DFT results

[r²SCAN] monoclinic AgAu5In2 (C2) (remark: doubtful: the cell and its end members may not have kept one structure): formation energy referenced to the I4/mmm phases of Ag3In and Au3In = -19.93 meV per atom